AuSn intermetallic (Pm-3m, #221) by PBEsol => electronic density of states near the Fermi level (within about 0.2 eV) 0.418 states/eV per atom, average Fermi velocity 12.48 10⁵ m/s, intraband plasma frequency ω_p (isotropic average) 9.246 eV, ρ_0λ averaged over transport directions 7.534 10⁻¹⁶ Ω m², energy difference ΔE with respect to the P63/mmc phase 152.1 meV per atom
Mo3IrCuAl3 intermetallic (P3m1, #156) by r²SCAN+rVV10 (remark: doubtful: the average over energy may be far from the value at the Fermi level itself, and can even change the other way) => electronic density of states near the Fermi level (within about 0.2 eV) 0.454 states/eV per atom
Nb3AsP2 (P-6m2) by r²SCAN+SOC => electronic density of states near the Fermi level (within about 0.2 eV) 0.219 states/eV per atom
1T-PdSe2 (P-3m1) by HSE06 => electronic density of states near the Fermi level (within about 0.2 eV) 0.289 states/eV per atom
Nb5Ag intermetallic (Cmmm, #65) by LDA => electronic density of states near the Fermi level (within about 0.2 eV) 0.984 states/eV per atom
HfPtPd2 (P4/mmm) by HSE12 => electronic density of states near the Fermi level (within about 0.2 eV) 0.079 states/eV per atom
tantalum tungsten molybdenum phosphide TaW2MoP4 (P-6m2, #187) by WC => electronic density of states near the Fermi level (within about 0.2 eV) 0.413 states/eV per atom
ScV3Ru4 intermetallic (P4/mmm, #123) by OFR2 => electronic density of states near the Fermi level (within about 0.2 eV) 1.121 states/eV per atom
HfZr2 intermetallic (P-6m2, #187) by PBEsol => electronic density of states near the Fermi level (within about 0.2 eV) 1.039 states/eV per atom, average Fermi velocity 3.177 10⁵ m/s, intraband plasma frequency ω_p (isotropic average) 4.205 eV, unscreened plasma energy in the basal plane 4.297 eV, Drude plasma energy ħω_p along the c axis 4.014 eV, ρ_0λ averaged over transport directions 12.05 10⁻¹⁶ Ω m²
Ni7Al intermetallic (I4/mmm, #139), -0.75% biaxial strain in the (100) plane by r2SCAN => electronic density of states near the Fermi level (within about 0.2 eV) 0.968 states/eV per atom, spin polarization P close to the Fermi level -59.02 %, largest single-site spin moment (m_max) 0.741 Bohr magnetons, E_strained − E_unstrained 1.033 meV per atom, average in-plane stress (tensile positive) -1.976 GPa
CdCoOS (P4/nmm, #129) by r2SCAN => electronic density of states near the Fermi level (within about 0.2 eV) 0.266 states/eV per atom, spin polarization P close to the Fermi level -2.18 %, largest single-site spin moment (m_max) 2.267 Bohr magnetons
Hf2SiO (P63/mmc, #194), +0.5% biaxial strain in the (0001) plane by WC => electronic density of states near the Fermi level (within about 0.2 eV) 0.295 states/eV per atom
4H-Au (P63/mmc, #194), started as P63/mmc by rSCAN => electronic density of states near the Fermi level (within about 0.2 eV) 0.274 states/eV per atom
NbAgCo3Ni (R3m) by HSE06 (remark: doubtful: the cells may be in different spin or electronic states, so their differences needn't come from the stated change) => electronic density of states near the Fermi level (within about 0.2 eV) 0.403 states/eV per atom, spin polarization P close to the Fermi level -28.06 %, largest single-site spin moment (m_max) 2.055 Bohr magnetons
sodium vanadium hydride Na3VH6 (R-3, #148) by revTPSS => electronic density of states near the Fermi level (within about 0.2 eV) 0.551 states/eV per atom, spin polarization P close to the Fermi level 100 %, largest single-site spin moment (m_max) 1.753 Bohr magnetons
MoPt intermetallic (P4/mmm, #123) by optB88-vdW => electronic density of states near the Fermi level (within about 0.2 eV) 0.958 states/eV per atom, average Fermi velocity 4.300 10⁵ m/s
La4CSeS2 (P2/m, #10) by r2SCAN => electronic density of states near the Fermi level (within about 0.2 eV) 0.344 states/eV per atom
Ti3TaNi2 intermetallic (Fmm2, #42), on the lattice of Zr3TaNi2 by mBEEF => electronic density of states near the Fermi level (within about 0.2 eV) 1.433 states/eV per atom
zirconium tantalum gold nitride Zr2TaAuN (P4/mmm, #123) by HSE06 => electronic density of states near the Fermi level (within about 0.2 eV) 0.339 states/eV per atom
chromium aluminum boride Cr2AlB (P63/mmc, #194), +1.6% uniaxial strain along [11-20], other dimensions held by optB86b-vdW => electronic density of states near the Fermi level (within about 0.2 eV) 0.890 states/eV per atom
ordered Ta0.5Nb0.5N (Pmc21, #26) by HSE06 => electronic density of states near the Fermi level (within about 0.2 eV) 0.191 states/eV per atom
MgWRh2 (P4/mmm) by r²SCAN+SOC => electronic density of states near the Fermi level (within about 0.2 eV) 0.586 states/eV per atom, average Fermi velocity 5.418 10⁵ m/s
MnIr2Ga (P4/mmm) by PBEsol+SOC => electronic density of states near the Fermi level (within about 0.2 eV) 0.464 states/eV per atom, largest single-site spin moment (m_max) 3.373 Bohr magnetons, magnitude of the largest atomic orbital magnetic moment 0.094 Bohr magnetons
Ta2Fe3Mn intermetallic (R-3m, #166) by HSE06 => electronic density of states near the Fermi level (within about 0.2 eV) 0.468 states/eV per atom, spin polarization P close to the Fermi level 61.14 %, largest single-site spin moment (m_max) 3.357 Bohr magnetons
Ca4Pt intermetallic (P2/m, #10) by PBEsol+SOC => electronic density of states near the Fermi level (within about 0.2 eV) 0.663 states/eV per atom
TiPdAu intermetallic (I4mm, #107) by rev-vdW-DF2 => electronic density of states near the Fermi level (within about 0.2 eV) 0.531 states/eV per atom, average Fermi velocity 3.590 10⁵ m/s
yttrium hafnium phosphide Y2HfP3 (I4/mmm, #139) by rev-vdW-DF2 => electronic density of states near the Fermi level (within about 0.2 eV) 0.246 states/eV per atom
W2PtPd3 (Pmm2) by LDA => electronic density of states near the Fermi level (within about 0.2 eV) 0.572 states/eV per atom
NiSnTe2 (R-3m) by WC => electronic density of states near the Fermi level (within about 0.2 eV) 0.682 states/eV per atom, average Fermi velocity 6.719 10⁵ m/s
yttrium gallium silicide Y4GaSi3 (Cm, #8) by LDA => electronic density of states near the Fermi level (within about 0.2 eV) 0.625 states/eV per atom
yttrium molybdenum oxide Y2MoO2 (I4/mmm, #139) by WC (remark: not the ground state) => electronic density of states near the Fermi level (within about 0.2 eV) 0.386 states/eV per atom, largest single-site spin moment (m_max) 2.842 Bohr magnetons
MnP-type WP (Pnma) by AM05 => electronic density of states near the Fermi level (within about 0.2 eV) 0.391 states/eV per atom